DFT results

(001) beta-NOTa surface (space group P2_1/c, #14), slab thickness = 7.7 Å by HSE06@PBE → theoretical energy gap 3.16 eV [expt.: bulk NOTa (P21/c): band gap 2.5 eV (approximate value)]
NbS3Se3W2 (space group Cm, #8) by DFT-LDA (remark: doubtful: it includes the strain energy of another functional's geometry) → formation energy per atom -0.92 eV per atom
(001) theta-Al2O3 surface, slab thickness = 10.9 Å by MACE-MPA-0 (machine-learned potential) → surface energy σ 1.35 J m-2 [expt.: Al2O3 (phase not stated): mean surface energy 0.905 J/m² (polycrystal)]
MoSnTe8Zr2 (space group P2/m, #10) by MACE-MPA-0 (machine-learned potential) (remark: not the ground state; doubtful: it includes the strain energy of another functional's geometry) → excess enthalpy over a mechanical mixture of P21/m ZrMoTe4 and P21/m ZrSnTe4 25.07 meV atom⁻¹
AsGa3N2 (space group Cmc2_1, #36), neutral Ga vacancy (3-fold site), cell size N_atoms = 36 by r2SCAN meta-GGA → maximum atomic displacement in the host lattice 0.699 angstrom
Mg3O5Zn2 (space group C2/m, #12), neutral Zn vacancy, cell size N_atoms = 30 by DFT (PBEsol) → net spin magnetic moment per cell 1.998 μB, maximum local spin moment 0.208 μB
S2W, neutral W vacancy in a sheet, 36-atom supercell at +1.2% equibiaxial in-plane strain, tungsten-rich environment by DFT (PBE) → energy of formation 6.58 eV
Cr2N5Ti3 (space group C2/m, #12) by DFT (PBEsol) → density of electronic states g(E) within roughly 0.2 eV on either side of the Fermi level 0.310 states/eV per atom, spin polarization near the Fermi level -47.40 %, maximum local spin moment 1.742 μB
HfZrN2 (space group P4/mmm) by DFT (PBE) → lowest zone-center optical phonon frequency (negative if imaginary) 171.7 1/cm
monoclinic HNaO, neutral O vacancy, cell size N_atoms = 24 by DFT (PBEsol) → theoretical largest spacing between adjacent energy levels near the Fermi level 3.445 eV, theoretical energy gap between occupied and unoccupied states 3.445 eV
Cu5AuSn2 (space group Amm2), neutral Au vacancy, 32-atom cell by r2SCAN meta-GGA → density of electronic states g(E) within roughly 0.4 eV on either side of the Fermi level 0.277 states/eV per atom
(010) MnP-type AsCo surface, slab thickness = 5.2 Å by MACE-MPA-0 (machine-learned potential) → surface energy σ 1.22 J m-2